Pb2SSe5Sn4 in No. 1, chlorine substitutional on selenium (ClSe) (site 3 of 5), site fraction 1/10; DFT-PBEsol; unit-cell edge length a 4.228 Å; b-axis length 7.354 Å; lattice parameter c 11.16 Å; ⟨d⟩ from the doped site to its 6 NNs 3.079 Å; change in cell volume per atom 0.995 %
Ag4Se5Sn, (001) film, thickness t ≈ 8 Å; DFT-PBEsol; unit-cell edge length a 8.697 Å; average nearest-neighbor distance 2.650 Å; geometric thickness (center to center of the outermost atoms) 5.492 Å
HfN8Nb5Ta2 in No. 1; DFT (r2SCAN); unit-cell edge length a 2.982 Å; b-axis length 5.170 Å; lattice parameter c 11.55 Å
CdMg6O8Zn in No. 65, copper substitutional on magnesium (CuMg) (site 2 of 2), site fraction 1/12; DFT (r2SCAN); unit-cell edge length a 6.103 Å; b-axis length 17.13 Å; lattice parameter c 3.039 Å; ⟨d⟩ from the doped site to its 6 NNs 2.140 Å; change in cell volume per atom 0.086 %